First-principles data

When a RhIrP(001) slab (P4/nmm) is calculated with DFT-r2SCAN, the surface energy per unit area is 2.0 J m-2.
We ran DFT-r2SCAN on the (001) surface of Ce2Ta4C5 (C2/m) and found that its surface energy per unit area is 1.3 J m-2.
We ran r2SCAN+rVV10 on a RbReO4(110) slab (Pnma) and found that its surface energy per unit area is 0.3 J m-2.
We ran DFT-r2SCAN on an InAlCl4(112) slab (I41/a) and found that its surface energy per unit area is 0.1 J m-2.
When a Sr4In2N(112) slab (I41/amd) is calculated with DFT-r2SCAN, the surface energy per unit area is 0.6 J m-2.
We ran DFT-r2SCAN on the (211) surface of zinc-blende GeC (F-43m) (remark: may be polar) and found that its surface energy per unit area is 2.6 J m-2.
We ran DFT-r2SCAN on the (110) surface of PdInSn (F-43m) and found that its surface energy per unit area is 0.8 J m-2.
When a CuGeB6(010) slab (Cmce) is calculated with DFT-r2SCAN, the surface energy per unit area is 1.9 J m-2.
When a Cs3AsS4(100) slab (Pnma) is calculated with r2SCAN+rVV10, the surface energy per unit area is 0.3 J m-2.
We ran DFT-r2SCAN on the (001) surface of SrB2C2 (I4/mcm) and found that its surface energy per unit area is 1.3 J m-2.
When the (0001) surface of CsPa3O2N4 (P-3m1) is calculated with r2SCAN+rVV10 (remark: may be polar), the surface energy per unit area is 1.1 J m-2.
When the (201) surface of NaThPd6 (P4/mmm) is calculated with DFT-r2SCAN, the surface energy per unit area is 1.2 J m-2.
We ran DFT-r2SCAN on a RbCuS4(041) slab (C2/c) and found that its surface energy per unit area is 0.2 J m-2.
We ran DFT-r2SCAN on an YScS3(013) slab (Fddd) and found that its surface energy per unit area is 0.6 J m-2.
When a Ba3SiO(01-18) slab (R-3c) is calculated with r2SCAN+rVV10, the surface energy per unit area is 0.7 J m-2.
We ran DFT-r2SCAN on a NaTi4S8(210) slab (F-43m) and found that its surface energy per unit area is 0.3 J m-2.